Simulation summary

Q: What does r2SCAN+rVV10 give for VZn$_{5}$Pt$_{3}$ in Imm2, #44 (remark: doubtful: the cell and its end members may not have kept one structure)?
A: The energy of mixing from VZn8 and VPt8 in the I4/mmm structure is -331.9 meV/atom.